{"formula": "Zn2GaPN4", "sg": "I-4", "case": "+3% biaxial strain in the (001) plane", "xc": "optPBE-vdW", "energy relative to the unstrained structure [meV atom⁻¹]": 13.38, "mean in-plane stress (negative in compression) [GPa]": 6.310}
{"formula": "WMnNiAl", "sg": "F-43m", "case": "+1.5% shear strain between [001] and [110]", "xc": "PET-OMat-S (machine-learned potential)", "energy relative to the unstrained structure [meV atom⁻¹]": 0.930, "σ_shear [GPa]": 1.549}
{"formula": "Al2AsSb", "sg": "R3m", "case": "-1% uniaxial strain along [11-20]", "xc": "PET-MAD-S 1.6 (machine-learned potential)", "energy relative to the unstrained structure [meV atom⁻¹]": 0.642, "uniaxial stress σ (positive in tension) [GPa]": -0.813}
{"formula": "ZnGa2GeN4", "sg": "I-42m", "case": "+4.5% biaxial strain in the (001) plane", "xc": "r2SCAN", "energy relative to the unstrained structure [meV atom⁻¹]": 32.64, "mean in-plane stress (negative in compression) [GPa]": 9.782}
{"formula": "beta-silver aluminum oxide", "case": "+3% uniaxial strain along [001]", "xc": "PBEsol", "energy relative to the unstrained structure [meV atom⁻¹]": 4.521, "uniaxial stress σ (positive in tension) [GPa]": 3.990}
{"formula": "L12 TaRh3", "sg": "Pm-3m", "case": "-3.6% uniaxial strain along [110]", "xc": "PET-OMAD-S (machine-learned potential)", "energy relative to the unstrained structure [meV atom⁻¹]": 26.16, "uniaxial stress σ (positive in tension) [GPa]": -17.34}
{"formula": "Sc3S2", "sg": "R-3m", "case": "+2.25% shear strain between [11-20] and [0001]", "xc": "PET-OMat-S (machine-learned potential)", "energy relative to the unstrained structure [meV atom⁻¹]": 1.618, "σ_shear [GPa]": 1.149}
{"formula": "InAl3SbAs3", "sg": "P3m1", "case": "+3% biaxial strain in the (10-10) plane, other dimensions held", "xc": "r²SCAN+SOC", "energy relative to the unstrained structure [meV atom⁻¹]": 21.45, "mean in-plane stress (negative in compression) [GPa]": 4.160}
{"formula": "c-boron monophosphide", "case": "+4.5% shear strain between [001] and [110]", "xc": "GFN1-xTB (tight binding)", "energy relative to the unstrained structure [meV atom⁻¹]": 12.01, "σ_shear [GPa]": 7.142}
{"formula": "α-platinum(IV) oxide", "sg": "P63mc", "case": "-1% biaxial strain in the (0001) plane", "xc": "PET-OMat-S+D3(BJ) (machine-learned potential)", "energy relative to the unstrained structure [meV atom⁻¹]": 3.093, "mean in-plane stress (negative in compression) [GPa]": -4.129}
{"formula": "GaAl5P5As", "sg": "Cm", "case": "-1% biaxial strain in the (001) plane", "xc": "r²SCAN+D3(BJ)", "energy relative to the unstrained structure [meV atom⁻¹]": 2.486, "mean in-plane stress (negative in compression) [GPa]": -1.947}
{"formula": "stannite-type copper cadmium tin selenide", "case": "-3.6% biaxial strain in the (100) plane", "xc": "SOGGA", "energy relative to the unstrained structure [meV atom⁻¹]": 11.97, "mean in-plane stress (negative in compression) [GPa]": -2.250}
{"formula": "ScZnRhO4", "sg": "Imma", "case": "+0.75% biaxial strain in the (100) plane", "xc": "MACE-MPA-0 (machine-learned potential)", "energy relative to the unstrained structure [meV atom⁻¹]": 0.904, "mean in-plane stress (negative in compression) [GPa]": 1.635}
{"formula": "Te2Se", "sg": "P63mc", "case": "+3% uniaxial strain along [1-100], other dimensions held", "xc": "r²SCAN+D3(BJ)", "energy relative to the unstrained structure [meV atom⁻¹]": 5.507, "uniaxial stress σ (positive in tension) [GPa]": 1.896}
{"formula": "indium(III) antimonide (InSb)", "case": "+2.4% uniaxial strain along [001], other dimensions held", "xc": "r2SCAN", "energy relative to the unstrained structure [meV atom⁻¹]": 3.692, "uniaxial stress σ (positive in tension) [GPa]": 1.430}
{"formula": "KAsF4", "sg": "C2", "case": "+1.5% biaxial strain in the (001) plane, other dimensions held", "xc": "PBEsol", "energy relative to the unstrained structure [meV atom⁻¹]": 0.847, "mean in-plane stress (negative in compression) [GPa]": 0.490}